Computed values

InGaZnO4 (P2/m), N on O's site next to a vacancy of O, with its cations ordered, on the O site with 2 Ga + 2 Zn neighbours at a mean 2.03 Å and the O site with 3 In + 1 Zn neighbours at a mean 2.12 Å, net spin 0 μB at charge +3 and 1 μB at charge +2 | DFT-HSE06 (remark: one charge is never the lowest (negative U); a lower electronic state was found; the pair isn't bound at some charges; an unsure charge correction; one vibration describes it poorly; from an extrapolated curve; such barriers missed their lab check, and real ones can be far lower) | ΔEb for electron capture, q = +3 (classical, from potential energy curves along the configuration coordinate): 0.78 eV